Calculated properties

Pd₂AsSe₃ (C2/m) / r2SCAN meta-GGA / real part of the dielectric function at 633 nm: -10 / imaginary part of the dielectric function at 633 nm: 28
LaCaSr₂S₄ (P2/m) / r2SCAN+rVV10 / real part of the dielectric function at 633 nm: 2.1 / imaginary part of the dielectric function at 633 nm: 0.93
Sc5Zn2Sb (I4/mcm) / r2SCAN meta-GGA / real part of the dielectric function at 633 nm: -4.0 / imaginary part of the dielectric function at 633 nm: 11
Bi₃Sb (Pmm2) / r2SCAN+rVV10 / real part of the dielectric function at 633 nm: -19 / imaginary part of the dielectric function at 633 nm: 46
LaIrIn (C2/m) / r2SCAN meta-GGA / real part of the dielectric function at 633 nm: 3.9 / imaginary part of the dielectric function at 633 nm: 18
CuP₄ (P2₁/c) / r2SCAN meta-GGA / real part of the dielectric function at 633 nm: 10 / imaginary part of the dielectric function at 633 nm: 7.3
Pd4AuBi (C2/m) / r2SCAN meta-GGA / real part of the dielectric function at 633 nm: -9.3 / imaginary part of the dielectric function at 633 nm: 18
SnPdRhLa (P3̄m1) / r2SCAN meta-GGA / real part of the dielectric function at 633 nm: -0.85 / imaginary part of the dielectric function at 633 nm: 12